Calculated properties

a 4-atom Sb cluster on Ru(0001), with a full layer of H in fcc hollows, lowest flat-lying form; r²SCAN+rVV10; shortest Sb-Sb distance in the cluster 3.15 angstrom; d_min(Ru_surf) 2.61 angstrom; net Bader charge of the cluster 1.16 e; sum of the Hirshfeld spin moments of the cluster atoms 0.0 μ_B; E_adh (vs. isolated cluster at its as-adsorbed geometry, positive if bound) 7.75 eV
3-atom Sb cluster on θ-TaN(0001) with a full layer of NH in the sites of the next N, most favorable lying-down configuration; GGA-PBEsol (remark: an idealized termination); shortest Sb-Sb distance in the cluster 2.75 angstrom; d_min(H_surf) 2.78 angstrom; net Bader charge of the cluster -0.15 e; sum of the Hirshfeld spin moments of the cluster atoms 0.9 μ_B; E_adh (vs. isolated cluster at its as-adsorbed geometry, positive if bound) 0.66 eV